1. Co2PdNi in Cmmm, no. 65: PW91 computed bandgap 0.0 eV
2. Pt3Ag in Pm-3m, on the lattice of Pt3Sn: r2SCAN computed bandgap 0.0 eV